Simulation summary

- double perovskite MgLa2PtO6(010), 5.6-Å-thick slab: PBEsol VBM depth below vacuum 5.14 eV
- alpha-V2O5(100), 3.5-Å-thick slab: r2SCAN+D3(BJ) VBM depth below vacuum 7.88 eV
- ordered In0.75Ga0.25Se [Pm, #6], atomically thin sheet, 1-layer: PBEsol+D3 (remark: doubtful) VBM depth below vacuum 5.99 eV
- HfPt2O6 (hafnium platinum oxide) [P-31m, #162], (10-11)-oriented surface, 12.5-Å-thick slab: r2SCAN VBM depth below vacuum 6.21 eV
- In2Al2NP3 [P3m1], (11-20) surface, 9.6 Å film: mTASK VBM depth below vacuum 5.37 eV
- As1 Ga1 O4(110) [C2221, #20], 10.0-Å-thick slab: HSE06 VBM depth below vacuum 9.18 eV
- ordered MoSe1.5Te0.5, atomically thin sheet: r2SCAN+D3(BJ)-ATM (remark: doubtful) VBM depth below vacuum 5.62 eV
- Nb2Sn3S6Se4 [Cm], sheet, 2 layers: rVV10 (remark: doubtful) VBM depth below vacuum 5.82 eV